crystal, theory, remark, result
"BiInO3/Bi0.5La0.5ScO3 heterojunction, (001) orientation, at the in-plane lattice constant of BiInO3", a dielectric-dependent hybrid+SOC, this method failed a lab check: barrier for electrons, CBM of the second layer relative to the first layer 0.256 eV
WC (10-10) contact on AgCl (100), r²SCAN+rVV10 with HSE06 band edges, this method failed a lab check: a barrier's change between two metals on one substrate, Schottky barrier Φn 1.75 eV; Schottky barrier Φp 0.61 eV